Simulation summary

hafnium titanium palladium arsenide HfTi2Pd4As4 [Pm] by hybrid DFT (HSE06) → calculated Eg^SOC 0.00 eV